1. Sr5Ga2Bi (space group Fmmm), Si substituting for Ga, 1 in 8: PBEsol energy of substitution -0.35 eV
2. In6Se5S (space group P3m1, trigonal), point defect Cd_In (site 2 of 6), 1 in every 18 substituted: r2SCAN+D3(BJ) energy of substitution 1.05 eV
3. Pt-Pd-Ni compound PtPd2Ni9 (space group P4/mmm, tetragonal), point defect Ga_Pt, 1 in every 4 substituted: r2SCAN+rVV10 (remark: doubtful: it includes the strain energy of another functional's geometry) energy of substitution -0.66 eV
4. ordered PbS0.125Se0.375Te0.5 (space group R-3m, rhombohedral), point defect Cl_Se, 1 in every 6 substituted: PBEsol energy of substitution -0.22 eV
5. Ti2Ir2Co2ZnGa (space group P-4m2, tetragonal), point defect Al_Zn, 1 in every 4 substituted: r2SCAN+rVV10 (remark: doubtful: it includes the strain energy of another functional's geometry) energy of substitution -1.42 eV
6. ordered Si0.5Ge0.5 (space group Pmm2, orthorhombic), point defect P_Si (site 3 of 5), 1 in every 16 substituted: LDA (remark: doubtful: it includes the strain energy of another functional's geometry) energy of substitution 0.40 eV
7. Sc3CP (space group Cmcm), F substituting for C, 1 in 6: PBEsol energy of substitution -3.75 eV
8. Au-Cu-Sn-Bi compound Au2Cu4Sn3Bi3 (space group P3m1, trigonal), point defect Ag_Au (next to 6 Bi and 2 Cu), 1 in every 6 substituted: PET-MAD-S 1.6 (machine-learned potential) energy of substitution 0.33 eV
9. barium lanthanum tantalum oxide (Ba2LaTaO6) (space group C2/m, monoclinic), point defect Pb_Ta, 1 in every 4 substituted: optB88-vdW (remark: doubtful: it includes the strain energy of another functional's geometry) energy of substitution 10.13 eV
10. platinum sulfide (PtS) (space group P42/m, tetragonal), point defect I_S, 1 in every 16 substituted: rMS-RPBEl (remark: doubtful: it includes the strain energy of another functional's geometry) energy of substitution 2.32 eV
11. ordered In0.5Ga0.5S0.5Se0.5 (space group C2/m, monoclinic), point defect P_S, 1 in every 6 substituted: HSE06+D3(BJ) (remark: doubtful: it relaxed to a cell whose proportions differ from the given one's by over 8%) energy of substitution 2.33 eV
12. Ti-Ni-Al compound Ti6Ni7Al16 (space group Fm-3m, cubic), point defect Zn_Al (12-fold site), 1 in every 16 substituted: PET-OMat-S (machine-learned potential) energy of substitution 0.53 eV
13. Ir-Ni-Zn compound Ir2Ni8Zn (space group C2/m, monoclinic), point defect Pt_Ir, 1 in every 6 substituted: r2SCAN+rVV10 (remark: doubtful: it includes the strain energy of another functional's geometry) energy of substitution -0.07 eV
14. ordered Ge0.6875Si0.3125 (space group Cm, monoclinic), point defect In_Ge (site 8 of 11), 1 in every 33 substituted: HSE06 (remark: doubtful: it includes the strain energy of another functional's geometry) energy of substitution 1.21 eV
15. zirconium platinum silicide (ZrPtSi) (space group Pnma, orthorhombic), point defect As_Si, 1 in every 8 substituted: PBEsol energy of substitution 0.66 eV
16. NbIr3 (space group Pm-3m), W substituting for Nb, 1 in 8: LAK (remark: doubtful: it includes the strain energy of another functional's geometry) energy of substitution 1.49 eV